Computed values

With r2SCAN+rVV10, we obtain for KNa$_2$Ag$_3$Cl$_6$ (#12) an atomic volume of 22.5 Å³ per atom.
With r2SCAN+U, we obtain for CsTl$_2$PuBr$_6$ (#14) an atomic volume of 40.5 Å³ per atom.
With r²SCAN, we obtain for lanthanum dialuminide (LaAl$_2$) (#194) an atomic volume of 22.5 Å³ per atom.
Calculations on Y$_4$Bi$_3$P (#65) with r2SCAN+rVV10 yield an atomic volume of 28.9 Å³ per atom.